Compound  Symmetry  Case  Functional  Remark  Defect formation energy with EF halfway between the VBM and CBM [eV]
AgIn3P2Se2  P-4m2  Ni on In's site, site 1d at 0 0 0.5, in the growth that favours it most  r2SCAN+rVV10 with HSE06 band edges  further charges may be stable  2.04